{"compound": "Ge(110), with one H on each top Ge atom", "system": "etch step (*Ge)(*GeH)2Ge(OH) + H2O(g) → (*Ge)(*GeH)Ge(OH)2 + *GeH2 (H2O breaking the Ge-Ge chain bond), 1.36 nm² cell", "method": "rev-vdW-DF2//r2SCAN+rVV10", "remark": "not checked against measurements", "adsorption energy E_ads before reaction (negative = exothermic) [eV]": -0.35, "energy of reaction (infinitely separated reactants to product) [eV]": 0.93}
{"compound": "(101)-oriented alpha-cristobalite SiO2 with a silanol number of 4.9 OH/nm2 (all single silanols)", "system": "reaction O-SiH2Me* + H2O → O-SiHMe(OH)* + H2 (co-reactant's ligand exchange; following O-H* + SiH3Me → O-SiH2Me* + H2; the grafted Si is bonded to one O of the surface), computational cell spanning 1.63 nm^2", "method": "HSE06-D3(BJ)//r2SCAN+rVV10 with a ωB97M-V cluster correction", "remark": "not checked against measurements", "adsorption energy E_ads of the reactant (negative = exothermic) [eV]": -0.65, "reaction energy from separated reactants to separated products [eV]": -1.37, "pre-desorption reaction energy E_rxn (vs. separated reactants) [eV]": -1.44, "energy cost of releasing the product molecule from the surface into the gas phase [eV]": 0.08}
{"compound": "β-Si3N4(0001) terminated with 6.0 NH2 and 6.0 NH groups per nm²", "system": "reaction N-SiH2(NEt2)* + N2H4 → N-SiH2(NHNH2)* + HNEt2 (co-reactant's ligand exchange; following N-H* + SiH2(NEt2)2 → N-SiH2(NEt2)* + HNEt2; the grafted Si is bonded to one NH of the surface), computational cell spanning 1.50 nm^2", "method": "HSE06-D3(BJ)//r2SCAN+rVV10", "remark": "not checked against measurements", "adsorption energy E_ads of the reactant (negative = exothermic) [eV]": -0.43, "reaction energy from separated reactants to separated products [eV]": 0.02, "pre-desorption reaction energy E_rxn (vs. separated reactants) [eV]": -0.32, "energy cost of releasing the product molecule from the surface into the gas phase [eV]": 0.34}